1. orthorhombic AlTa₃Te₆ (space group Pnma): r²SCAN+rVV10 aluminum 3p occupation number per atom 2.2, tantalum 5d occupation number per atom 4.1, band center ε_5d − EF of occupied Ta states -2.27 eV, tellurium 5s occupation number per atom 1.8, band center ε_5s − EF of occupied Te states -11.21 eV, tellurium 5p occupation number per atom 4.2
2. orthorhombic HgSnBi₂ (space group Pmmn): r²SCAN+rVV10 ρ_calc 10.5 g/cm3
3. tetragonal SrHI (strontium hydride iodide) (space group P4/nmm): r²SCAN+rVV10 electron effective mass m* 0.45 mₑ
4. La12Co6Ga (space group Im-3): r2SCAN meta-GGA atomic volume 27.4 A^3/atom
5. rhombohedral MgIn₂N₂ (space group R3̄m): r2SCAN meta-GGA mean Bader effective charge QB of Mg 1.73 e, mean Bader effective charge QB of In 0.96 e, mean Bader effective charge QB of N -1.83 e
6. tetragonal TiMnRh₂ (space group P4/mmm): r2SCAN meta-GGA N_3d(EF) of Ti in states/(eV·Ti atom) 0.22, N_3d(EF) of Mn in states/(eV·Mn atom) 0.038, N_4d(EF) of Rh in states/(eV·Rh atom) 0.16
7. cubic K₄Mg₃MnF₁₂ (space group Im3̄m): r²SCAN+U atomic volume 13.1 A^3/atom
8. Nb4GaC3 (space group P63/mmc): r2SCAN meta-GGA stiffness matrix element C11 442 GPa, stiffness matrix element C12 135 GPa, stiffness matrix element C13 145 GPa, stiffness matrix element C33 358 GPa, stiffness matrix element C44 165 GPa
9. Cs3Dy3HfS8 (space group R-3m): r²SCAN+rVV10 atomic volume 29.3 A^3/atom
10. Cr2ZnN (space group R3m): r2SCAN meta-GGA highest spin moment in any atom-centred sphere 2.17 μ_B
11. ZnIn2TeS3 (space group P2/m): HSE06 hybrid DFT theoretical minimum vertical gap between the valence and conduction bands 1.65 eV, theoretical SOC-corrected band gap 1.53 eV, theoretical SOC-corrected minimum direct gap 1.53 eV
12. CsTl2Sb2Cl9 (space group P-3m1): r²SCAN+rVV10 energy above hull (E_hull) 24 meV per atom, cohesion energy 2.96 eV/atom, ρ_calc 4.31 g/cm3, DFT+SOC formation energy -1.293 eV/atom